Calculated properties

## hydrogenated amorphous silicon carbide (SiC:H) with 42% H (modelled as Si40C44H60), reaction Si-C + CH3OH → Si-OCH3 + H-C of one molecule with one Si-C bond, at one 1.91 Å bond picked for a low transition state, with the attacked Si bonded to 1 H and 3 C, and the leaving C to 1 H and 3 Si at angles of 101°, 103° and 131° to the bond
transition-state theory on r²SCAN+rVV10 results
remark: not checked against measurements; the glass is a bond-switching model; may be several orders of magnitude too high; no tunnelling or back reaction
log10(k/s⁻¹) at 25 °C, with the molecule already next to the bond: -5.3
log10 of the number of reactions per bond per second at 25 °C when equilibrated with the gas at 1 bar: -19.9